Q: What does Quantum ESPRESSO (B86bPBE-XDM) give for the system SiF₂I₂?
A: The molar lattice energy is 48.4 kJ/mol, the molar volume Vm is 85.7 cm³/mol and the D_calc is 3.73 g/cm³.

Task: estimate the Quantum ESPRESSO (B86bPBE-XDM) result for SiF2I(CH3).
Answer: molar lattice energy 45.4 kJ/mol, molar volume Vm 79.8 cm³/mol and D_calc 2.61 g/cm³

Q: What does VASP (vdW-DF2) give for the system CH₂I₂?
A: The molar lattice energy is 68.6 kJ/mol.

Task: estimate the VASP (PBE-MBD) result for the system CH₂ClI.
Answer: molar lattice energy 44.8 kJ/mol